Computed values

adsorbed W monomer on two W monolayers grown pseudomorphically on Ta(110) / r2SCAN+rVV10 (remark: the added element's arrangement is assumed) / d_TS(ad–W), shortest, lowest-barrier hop 2.39 Å / h_TS of the easiest hop (zero at the clean surface's outermost atom) 1.84 Å / Bader charge at the saddle point of the lowest-barrier hop -0.19 e / abs(m_s) of the adatom from Hirshfeld partitioning, saddle point of the lowest-barrier hop 0.00 Bohr magnetons
a single P adatom on W(110) / r2SCAN+rVV10 / d_TS(ad–W), shortest, lowest-barrier hop 2.35 Å / h_TS of the easiest hop (zero at the clean surface's outermost atom) 1.89 Å / Bader charge at the saddle point of the lowest-barrier hop -0.69 e / abs(m_s) of the adatom from Hirshfeld partitioning, saddle point of the lowest-barrier hop 0.00 Bohr magnetons